According to DFT-r2SCAN, neutral O in an interstitial position in orthorhombic HfNZr$_{2}$ (#71) (36-atom supercell) has a max. displacement of host atoms of 0.094 Å. At the DFT-r2SCAN level, a Sn dopant on an Y site in monoclinic yttrium disilicate (#11) (1 in every 8 substituted) shows a substitution energy of 7.57 eV. According to HISS, a (001)-oriented cubic InPtSr surface (#198) (14.0 Å thick) has a theoretical band-gap energy of 0.00 eV. According to DFT-r2SCAN, a Sn dopant on a Si site in anticotunnite magnesium silicide (1 in every 16 substituted) has a substitution energy of -0.04 eV. At the DFT (LDA) level, a (001)-oriented cubic CaF$_{6}$Sn surface (#225) (8.4 Å thick) shows an IP of 9.81 eV. At the DFT-HSE06 level, an Al dopant on an In site in monoclinic As$_{2}$Ga$_{3}$InSb$_{2}$ (#5) (1 in every 4 substituted) shows a substitution energy of -0.32 eV. According to DFT-HSE06, a neutral Sb-site vacancy (site 3 of 7) in orthorhombic Al$_{2}$Ga$_{3}$In$_{2}$Sb$_{7}$ (#44) (28-atom supercell) has a theoretical E$_{LUMO}$ − E$_{HOMO}$ of 0.000 eV. At the optB86b-vdW level, a (001)-oriented cubic BaNiSn surface (#198) (3.4 Å thick) (remark: doubtful) shows a density of states within about 0.2 eV of the Fermi energy of 1.140 states/eV per atom. According to DFT-HSE06, a (10$\bar{1}$0)-oriented hexagonal CuInLu surface (#189) (6.3 Å thick) (remark: doubtful: it includes the strain energy of another functional's geometry) has a surface energy of 1.48 J/m². At the DFT-HSE06 level, a Ga dopant on a Cu site in cubic Cu$_{3}$O$_{4}$Sr (#223) (1 in every 12 substituted) shows a substitution energy of -2.36 eV. At the DFT-r2SCAN level, a neutral F-site vacancy in cubic rubidium nickel fluoride (#221) (30-atom supercell) shows a total spin moment m$_{s}$ of the cell of 1 μ_B and a maximum site-projected spin moment of 1.723 μ_B. At the SOGGA level, the (001) surface of Zr8Bi (I4/mmm) (4.2 Å film) (remark: doubtful: it includes the strain energy of another functional's geometry) shows a surface energy of 1.60 J/m². At the DFT-HSE06 level, a (001)-oriented monoclinic Ca$_{4}$IrZn surface (#15) (5.5 Å thick) (remark: doubtful: it includes the strain energy of another functional's geometry) shows a surface energy of 0.41 J/m². At the DFT-r2SCAN level, a (100)-oriented tetragonal Cu$_{2}$LuSi$_{2}$ surface (#139) (7.7 Å thick) shows a work function of 4.33 eV. At the DFT-HSE06 level, rhombohedral ordered Rb$_{0.8}$K$_{0.2}$H (#166) shows a formation enthalpy of -0.19 eV per atom. According to DFT-PBEsol, a (010)-oriented monoclinic Cd$_{3}$HgMgTe$_{5}$ surface (#8) (6.9 Å thick) has a theoretical minimum direct band gap of 1.497 eV. According to r2SCAN+SOC, a (110)-oriented chalcopyrite Ga$_{0.5}$Al$_{0.5}$As surface (6.0 Å thick) (remark: doubtful: it includes the strain energy of another functional's geometry) has a surface energy of 0.84 J/m². According to HSEsol, a (100)-oriented tetragonal Al$_{2}$MgZn$_{2}$ surface (#139) (11.6 Å thick) has a theoretical band-gap energy of 0.00 eV. According to DFT-r2SCAN, a (001)-oriented orthorhombic CaGa$_{2}$Pt surface (#63) (6.9 Å thick) has a density of states within about 0.2 eV of the Fermi energy of 0.404 states/eV per atom. At the DFT-r2SCAN level, Sb substituting for Te (site 2 of 8) in MgCd7Te8 (R3m) (1 in 24) shows a lattice parameter a of 4.627 Å, a c-axis lattice parameter of 90.65 Å, an average bond length at the dopant site (4 nearest neighbors) of 2.769 Å and a ΔV$_{atom}$/V$_{atom}$ of -0.152 %. According to DFT-HSE06, a (10$\bar{1}$0)-oriented rhombohedral Sc$_{4}$SiZn$_{3}$ surface (#166) (4.0 Å thick) (remark: doubtful: it includes the strain energy of another functional's geometry) has a surface energy of 1.42 J/m². At the PET-OMat-S (machine-learned potential) level, monoclinic CoFeNi$_{5}$Pd$_{2}$ (#8) shows a formation enthalpy of -0.01 eV per atom. At the DFT (LDA) level, a neutral S antisite on the Te site in a sheet of ordered GaTe$_{0.5}$S$_{0.5}$ (32-site supercell, all Δμ = 0 relative to the elemental phases) (remark: doubtful: it includes the strain energy of another functional's geometry) shows an E$_{form}$ of -0.76 eV. At the DFT-HSE06 level, a neutral Sr-site vacancy (next to 5 Pd and 3 Si) in triclinic Pd$_{3}$SiSr$_{3}$ (#2) (28-site supercell, all Δμ = 0 relative to the elemental phases) (remark: doubtful: it includes the strain energy of another functional's geometry) shows an E$_{form}$ of 2.08 eV.